Calculated properties

According to DFT (PBEsol), the (001) face of BaNCOI (Pnma) (film thickness 11.8 Å) has a surface formation energy of 0.3 J m-2.
At the MACE-MPA-0 (machine-learned potential) level, the (11-20) face of Ba2Au2SnAs (P-6m2) (film thickness 4.6 Å) shows a surface formation energy of 0.5 J m-2.
At the r2SCAN meta-GGA level, the (10-10) face of Fe3Co2Pt (P-3m1) (film thickness 7.0 Å) shows a surface formation energy of 2.2 J m-2.
At the PET-MAD-S 1.6+D3(BJ) (machine-learned potential) level, the (11-20) surface of FrLuSe2 (R-3m) (8.2 Å film) shows a surface formation energy of 0.5 J m-2.
According to DFT (PBEsol), the (110) surface of Hf2FeCu (P4/mmm) (6.6 Å film) has a surface formation energy of 1.9 J m-2.
According to HSE06 hybrid DFT, the (010) face of Sr2ZrO4 (Pbam) (film thickness 10.2 Å) has a surface formation energy of 1.2 J m-2.
According to DFT-LDA, the (110) surface of La2NiGa6 (Fm-3m) (6.2 Å film) (remark: doubtful: it includes the strain energy of another functional's geometry) has a surface formation energy of 1.3 J m-2.
According to r2SCAN meta-GGA, the (100) surface of Zr2N2O (I4/mmm) (10.0 Å film) has a surface formation energy of 1.1 J m-2.
According to r2SCAN meta-GGA, the (100) surface of MgMnSi (P4/nmm) (5.7 Å film) (remark: doubtful) has a surface formation energy of 1.4 J m-2.
According to HSE06 hybrid DFT, the (100) surface of ZrRh2 (Pnma) (8.3 Å film) (remark: doubtful: it includes the strain energy of another functional's geometry) has a surface formation energy of 2.1 J m-2.
At the r2SCAN meta-GGA level, the (101) face of NbAu2Zn3 (P4/mmm) (film thickness 11.1 Å) shows a surface formation energy of 1.3 J m-2.
At the MACE-MPA-0 (machine-learned potential) level, the (110) face of Sc5SiS4 (I4/m) (film thickness 11.6 Å) shows a surface formation energy of 0.8 J m-2.
At the PET-MAD-S 1.6 (machine-learned potential) level, the (100) face of TlHF2 (I4/mcm) (film thickness 5.9 Å) shows a surface formation energy of 0.2 J m-2.
At the SevenNet-0 (machine-learned potential) level, the (11-20) surface of Y2RhZn6 (P-3m1) (5.6 Å film) shows a surface formation energy of 1.1 J m-2.
According to DFT (PBEsol), the (11-20) surface of YSc2N (R-3m) (9.7 Å film) has a surface formation energy of 1.4 J m-2.
At the HSE06 hybrid DFT level, the (100) face of LaAu2Zn2 (I4/mmm) (film thickness 8.2 Å) (remark: doubtful: it includes the strain energy of another functional's geometry) shows a surface formation energy of 1.0 J m-2.
At the MACE-MPA-0 (machine-learned potential) level, the (101) face of L10 VRh (film thickness 4.3 Å) (remark: doubtful: the cells may differ in a second way, such as a distortion that only some of them made, so their differences needn't come from the stated change) shows a surface formation energy of 1.8 J m-2.
At the HSE06 hybrid DFT level, the (10-10) face of YPtSn (P-62m) (film thickness 12.9 Å) (remark: doubtful: it includes the strain energy of another functional's geometry) shows a surface formation energy of 1.4 J m-2.
According to DFT (PBEsol), the (010) face of MgCdSSe (Cm) (film thickness 4.2 Å) has a surface formation energy of 0.4 J m-2.
At the SevenNet-0 (machine-learned potential) level, the (010) face of NbMoAl6 (C2/m) (film thickness 7.7 Å) shows a surface formation energy of 1.4 J m-2.
At the AM05 level, the (010) face of Zr2Mo3Si4 (P2_1/c) (film thickness 10.1 Å) (remark: doubtful: it includes the strain energy of another functional's geometry) shows a surface formation energy of 2.6 J m-2.
At the Stillinger-Weber (force field) level, the (010) surface of Cd4HgSeTe4 (Imm2) (11.4 Å film) shows a surface formation energy of 0.6 J m-2.
At the DFT (PBEsol) level, the (010) face of Bi3SeS3 (P2_1/m) (film thickness 9.6 Å) shows a surface formation energy of 0.3 J m-2.
According to DFT (PBEsol), the (10-10) face of Ti2InN (P6_3/mmc) (film thickness 5.3 Å) has a surface formation energy of 2.2 J m-2.
At the PET-OMAD-S (machine-learned potential) level, the (11-20) face of Hf4Sb2AsP (P-3m1) (film thickness 5.7 Å) shows a surface formation energy of 1.6 J m-2.
According to DFT (PBEsol), the (110) face of Mo2RhNi (Pmmm) (film thickness 11.0 Å) has a surface formation energy of 2.7 J m-2.
According to SevenNet-0 (machine-learned potential), the (10-11) face of mu-Nb6Ni7 (film thickness 12.4 Å) has a surface formation energy of 2.2 J m-2.
At the DFT (PBEsol) level, the (110) face of TiRu5Si4 (P4/mmm) (film thickness 8.3 Å) shows a surface formation energy of 2.0 J m-2.
At the r2SCAN meta-GGA level, the (100) face of Ca2PtO4 (Pbam) (film thickness 5.7 Å) shows a surface formation energy of 2.0 J m-2.
According to MACE-MPA-0+D3(BJ) (machine-learned potential), the (11-20) face of CaZrO3 (R3c) (film thickness 8.4 Å) has a surface formation energy of 1.4 J m-2.
At the HSE06 hybrid DFT level, the (111) face of RhNi3 (Pm-3m) (film thickness 4.1 Å) (remark: doubtful: it includes the strain energy of another functional's geometry) shows a surface formation energy of 1.5 J m-2.
At the SG4 level, the (010) surface of MgZn3S4 (Cm) (5.8 Å film) (remark: doubtful: it includes the strain energy of another functional's geometry) shows a surface formation energy of 0.5 J m-2.